With r²SCAN, we obtain for W at the Mo(110)/β-Si3N4(0001) coincidence interface (one solute atom per 1.05 nm², with Si3N4 strained 3.6% and 1.5% to fit a 15:2 surface-cell match at 19.5° rotation) (remark: this method missed its lab check; an idealized interface, with no sites tried inside the Si3N4; may not be fully relaxed; includes a transfer of charge that parted faces wouldn't have) a Rice-Wang change in work of separation per solute atom, solute on the Si3N4 fracture surface (negative if embrittling) of 1.91 eV and a shift in the work of separation per unit interface area due to segregation, for cleavage leaving the solute on Si3N4 of 0.29 J m⁻².

Calculations on Ge at the Σ13 (431)[-111] symmetric tilt grain boundary in bcc Mo (areal solute density 1/1.01 nm⁻²) with GGA-PBEsol (remark: only its sign in r2SCAN was checked against measurements) yield a change in ideal work of separation per segregant atom, Rice-Wang thermodynamic model, segregant at its most favourable site on either fracture surface (negative if embrittling) of -1.32 eV.

With RPBE, we obtain for Cl segregated at the Σ9 (114)[1-10] symmetric tilt grain boundary in fcc Cu (areal solute density 1/1.08 nm⁻²) (remark: only its sign in r2SCAN was checked against measurements) a Δ(2γ_int) per solute atom in the Rice-Wang model, solute in the as-cleaved position (negative = embrittling) of -2.30 eV.

With RPBE, we obtain for Sn solute at the (11-22)[1-100] symmetrical tilt grain boundary in hcp Ru (areal solute density 1/0.95 nm⁻²) (remark: only its sign in r2SCAN was checked against measurements) a change in ideal work of separation per segregant atom, Rice-Wang thermodynamic model, segregant at its most favourable site on either fracture surface (negative if embrittling) of -2.16 eV.

With r²SCAN, we obtain for Cl substituting for Si at the (111) twin boundary in MnP-type NiSi (one solute atom per 1.14 nm²) (remark: not checked against measurements; the cut leaves faces that lie above the crystal's plain ones) a change in ideal work of separation per segregant atom, Rice-Wang thermodynamic model, segregant at its most favourable site on either fracture surface (negative if embrittling) of -3.58 eV, a change in ideal work of separation per area, solute in its most stable free-surface site on either side of -0.50 J m⁻² and a FS segregation energy of the solute from a substitutional site in bulk NiSi, minimum-energy site on either fracture surface (negative = bound) of -4.25 eV.

With RPBE, we obtain for H at the Σ3 (111)[1-10] symmetric tilt grain boundary in fcc Rh (one solute atom per 0.75 nm²) (remark: only its sign in r2SCAN was checked against measurements) a change in ideal work of separation per segregant atom, Rice-Wang thermodynamic model, segregant at its most favourable site on either fracture surface (negative if embrittling) of -0.77 eV.

Calculations on Ti_Rh at the Σ5 (310)[001] STGB of CsCl-type RhAl (areal solute density 1/0.84 nm⁻²) with r²SCAN (remark: not checked against measurements) yield a change in ideal work of separation per segregant atom, Rice-Wang thermodynamic model, segregant at its most favourable site on either fracture surface (negative if embrittling) of -0.10 eV, a change in ideal work of separation per area, solute in its most stable free-surface site on either side of -0.02 J m⁻² and a FS segregation energy of the solute from a substitutional site in bulk RhAl, minimum-energy site on either fracture surface (negative = bound) of -1.57 eV.

With r²SCAN, we obtain for tungsten impurity at the CSL Σ5 (210)[001] symmetric tilt boundary in fcc iridium (areal solute density 1/0.83 nm⁻²) (remark: only its sign was checked against measurements; the fracture surfaces are metastable) a change in ideal work of separation per segregant atom, Rice-Wang thermodynamic model, segregant at its most favourable site on either fracture surface (negative if embrittling) of -0.12 eV and a change in ideal work of separation per area, solute in its most stable free-surface site on either side of -0.02 J m⁻².

Calculations on Cu substituting for Ni at the Σ3 (112)[1-10] symmetric tilt grain boundary in NiAl with the CsCl structure (areal solute density 1/0.80 nm⁻²) with r²SCAN (remark: not checked against measurements) yield a change in ideal work of separation per segregant atom, Rice-Wang thermodynamic model, segregant at its most favourable site on either fracture surface (negative if embrittling) of -0.31 eV, a change in ideal work of separation per area, solute in its most stable free-surface site on either side of -0.06 J m⁻² and a FS segregation energy of the solute from a substitutional site in bulk NiAl, minimum-energy site on either fracture surface (negative = bound) of -0.46 eV.

Calculations on H at the Ir(111)/β-Si3N4(0001) coincidence interface (one solute atom per 1.60 nm², with Si3N4 strained 3.2% and 3.2% to fit a 25:3 surface-cell match at 30° rotation) with GGA-PBEsol (remark: the same calculation in r2SCAN missed its lab check; an idealized interface, with no sites tried inside the Si3N4; includes a transfer of charge that parted faces wouldn't have) yield a Rice-Wang change in work of separation per solute atom, solute on the Si3N4 fracture surface (negative if embrittling) of -0.51 eV.

Calculations on C11b WSi2 with Mo substituted on W sites at the (112)[1-10] symmetric tilt grain boundary (areal solute density 1/0.82 nm⁻²) with RPBE (remark: not checked against measurements) yield a change in ideal work of separation per segregant atom, Rice-Wang thermodynamic model, segregant at its most favourable site on either fracture surface (negative if embrittling) of -0.01 eV.

With r²SCAN, we obtain for the Al3Sc(111)/Ti(0001) coincidence interface containing interstitial oxygen (interfacial solute density of one atom per 0.87 nm², 1:4 surface cells in coincidence at 0°, titanium layer strained by -1.6% and -1.6%) (remark: this method missed its lab check; an idealized interface, with no sites tried inside the Ti; the conductor would break within itself first) a Rice-Wang change in work of separation per solute atom, solute on the Al3Sc fracture surface (negative if embrittling) of -0.10 eV and a shift in the work of separation per unit interface area due to segregation, for cleavage leaving the solute on Al3Sc of -0.02 J m⁻².